| compound | system | method | remark | mean nearest-neighbor distance of Cl [Å] | shortest nearest-neighbor distance of Cl [Å] | longest nearest-neighbor distance of Cl [Å] | displacement of Cl from the lattice site [Å] | magnetic moment per dopant [μB] | mean nearest-neighbor distance of the replaced atom in the undoped host [Å] |
|---|---|---|---|---|---|---|---|---|---|
| S-site-doped 2H-WS2 (P63/mmc) with an atomic ratio Cl/(S + Cl) of 1.56% (5.7×10²⁰ cm⁻³) | bulk layered crystal, periodic array of neutral dopants, at the undoped r2SCAN+rVV10 lattice, site symmetry m | r²SCAN+rVV10 | not checked against measurements; another form is close in energy, and other methods may prefer it | 2.591 | 2.488 | 2.797 | 0.27 | 1 | 2.409 |